{"compound": "hafnium titanium vanadium nitride Hf2Ti2VN5", "space_group": "I4/mmm", "system": "at a pressure of 16 GPa", "method": "vdW-DF-cx", "density of states within about 0.2 eV of the Fermi level [states/eV per atom]": 0.446}
{"compound": "ordered Sn0.4Si0.1Ge0.5", "space_group": "Imm2", "system": "(001) in-plane biaxial strain of +3%", "method": "DFT (LDA)", "density of states within about 0.2 eV of the Fermi level [states/eV per atom]": 0.071, "energy relative to the unstrained cell [meV/atom]": 14.23, "mean in-plane stress, positive in tension [GPa]": 2.789}